DFT results

r2SCAN gives TaNbC [P-3m1] (remark: doubtful) a shear modulus (Hill average) of 127.7 GPa, a Young's modulus (Hill average) of 327.8 GPa, an elastic constant C11 of 449.2 GPa, an elastic constant C12 of 155.0 GPa, an elastic constant C13 of 144.8 GPa and an elastic constant C33 of 490.1 GPa.
PBE predicts that Na₂CuGe₂O₆ [P2₁/c] (remark: doubtful) has a computed band gap of 0.99 eV.
SCAN gives Sn2BiNbO6 [P4/mmm] a density of states within about 0.2 eV of the Fermi level of 0.222 states/eV per atom.
PBE gives calcium hydride bromide (CaHBr) [P6₃/mmc] a density of 3.437 g/cm³, a mean distance to the nearest neighbour of 2.560 Å, a lattice constant a of 3.921 Å, a lattice constant c of 8.781 Å and a mean distance from the Br site to its 12 nearest neighbours of 3.153 Å. In the lab, CaHBr (PbClF type, P4/nmm) shows a density of 3.38 g/cm³ (298 K).
PBEsol predicts that CdZn₂STe₂ [Cm] has a lowest optical phonon at the zone centre (negative if imaginary) of 42.44 cm⁻¹.
PBE gives Mn₃NiSi₂ [Pmc2₁] an energy of formation of -0.32 eV/atom.
PBEsol gives In₂GaAlS₆ [P6̄m2] (1 GPa) a change in volume of -1.168 %.
PBE gives δ-H₃AlO₃ (+2% biaxial strain parallel to (001)) an energy relative to the unstrained cell of 3.214 meV/atom and a mean in-plane stress, positive in tension of 4.213 GPa.
SevenNet-l3i5 (machine-learned potential) gives Hf₂TiMoSi₄ [Pm] (+2% biaxial strain parallel to (001)) an energy relative to the unstrained cell of 7.811 meV/atom and a mean in-plane stress, positive in tension of 3.885 GPa.
PBEsol gives Pd₆GeSi₂ [P6̄] (3 GPa) a density of states within about 0.2 eV of the Fermi level of 0.228 states/eV per atom.
PBE predicts that In₃AlO₆ [R3] (uniaxial strain ∥ [0001]: -2.4%, transverse dimensions constant) (remark: doubtful) has a hole mass (harmonic mean over directions) of 2.436 m_e.
LDA predicts that bct tin [I4/mmm] (initial space group: Immm) has a bulk modulus of 56 GPa. In experiments on it, the bulk modulus is 56.65 GPa (body-centered tetragonal, high-pressure phase, extrapolated to zero pressure, diamond anvil XRD).